Calculated properties

Calculations on the gas-phase protonolysis TS for W(CH3)5F + HF → W(CH3)4F2 + CH4 (reaction path with 2S+1 = 1) with ωB97X-D3(BJ) yield a W-C distance (breaking bond) of 2.36 Å, a W-C Mayer bond order (breaking bond) of 0.72, a H-F distance (breaking bond) of 1.11 Å, a H-F Mayer bond order (breaking bond) of 0.51, a W-F distance (forming bond) of 2.27 Å and a W-F Mayer bond order (forming bond) of 0.38.